Calculated properties

NiCoIr2 [I4/mmm], substitutional Zn impurity at the Ni site (Zn_Ni), 1 in every 8 substituted
functional: PBEsol+DMFT
largest paramagnetic-state d-shell local moment at long times: 0.490 μB
largest unscreened (instantaneous) d-shell local moment: 1.565 μB

ordered Sn0.0625Ge0.9375 [Amm2], neutral missing Ge atom (V_Ge) (site 1 of 11), 32-atom cell, Sn-rich growth conditions
functional: hybrid DFT (HSE06)
remark: doubtful: it includes the strain energy of another functional's geometry
defect formation energy: 2.95 eV

TaNb3Mo4 [Pmmm], neutral Mo-on-Nb antisite (site 1 of 2), 32-atom cell, from the pure elements
functional: hybrid DFT (HSE06)
remark: doubtful: it includes the strain energy of another functional's geometry
defect formation energy: 0.06 eV

Ni8Co3 [C2/m]
functional: DFT (r2SCAN)
D(E) averaged from about 0.4 eV below to about 0.4 eV above E_F: 0.969 states/eV per atom
electron spin polarization in an energy window around E_F: -71.87 %
VRH shear modulus G: 101.3 GPa
E_VRH: 263.6 GPa
maximum site-projected spin moment: 1.991 μB
Poisson's ratio ν_H in the Hill approximation: 0.301